Na2LiBi3ZrS8 [C2/m] by HSE06 → ⟨d⟩ from the Li site to its 6 NNs 2.838 angstrom